borosilicate glass with four B to 15 Si (modelled as Si30B8O72), one NH3 molecule, at one cell's bottleneck, in a ring of 7 Si, 1 B and 8 O atoms, centred 1.77 Å from the nearest atom of the undisturbed glass, closest contact H to O 2.14 Å / transition-state theory on r2SCAN+rVV10 (remark: not checked against measurements; the glass is a bond-switching model; may hold only below about 10^-2 Pa; a lower path may be missing; uncertain by an order of magnitude or more; a real film may be far more permeable) / log10 of the permeability in mol/(m s Pa) (that cell's, dilute gas, 25 °C): -23.0